VMnFeZn (F-43m)
functional: MACE-MPA-0 (machine-learned potential)
bulk modulus: 144 GPa

CS2 (P4_2/mnm, no. 136), at a pressure of 2 GPa
functional: HISS
calculated band gap: 3.7 eV

SrAsH (R3m), +1.5% biaxial strain in the (0001) plane
functional: PBEsol+D3
hole mass (harmonic mean over directions): 0.229 m_e
energy relative to the unstrained cell: 1.929 meV/atom
mean in-plane stress, positive in tension: 1.051 GPa

C2H16Ga9N (P21)
functional: r2SCAN+D3(BJ)
bulk modulus: 8 GPa

Sr2DyBiO6 (Fm-3m), at 4 GPa
functional: PBEsol+SOC
density of states within about 0.2 eV of the Fermi level: 0.372 states/eV per atom
largest spin moment on one atom: 4.805 μB
largest orbital moment on one atom, in size: 2.164 μB

TiMo4 (C2/m, no. 12), +2% (010) biaxial strain
functional: r²SCAN
lattice constant a: 13.14 Å
lattice constant b: 4.343 Å
lattice constant c: 2.831 Å
density: 8.958 g/cm³
mean distance to the nearest neighbour: 2.682 Å
shortest distance from Ti to its first shell of neighbours: 2.726 Å

Sc6RuSe2 (P-62m, no. 189)
functional: GGA-PBEsol
volume: 19 Å³/atom

LaPd4Zn (P-6m2, no. 187)
functional: r²SCAN
density of states within about 0.2 eV of the Fermi level: 0.383 states/eV per atom
energy relative to the Cmmm structure: 74.73 meV/atom

Ti4CrN4 (I4/m, no. 87), +3.6% (001) biaxial strain
functional: HSE
density of states within about 0.2 eV of the Fermi level: 0.309 states/eV per atom
spin polarisation near the Fermi level: 11.77 %
largest spin moment on one atom: 2.908 μB
energy relative to the unstrained cell: 32.49 meV/atom
mean in-plane stress, positive in tension: 13.08 GPa

SrPdSn2 (Pnma, no. 62), lattice fixed to that of BaPdSn2
functional: GGA-PBEsol
remark: doubtful
density of states within about 0.4 eV of the Fermi level: 0.427 states/eV per atom

RbSc5Te8 (C2/m, no. 12), under uniaxial strain of +1% in the [100] direction
functional: MACE-MPA-0+D3(BJ) (machine-learned potential)
energy relative to the unstrained cell: 0.439 meV/atom
uniaxial stress, positive in tension: 0.461 GPa

Na3NpO4 (Fmmm, no. 69)
functional: GGA-PBEsol
energy of formation: -2.3 eV/atom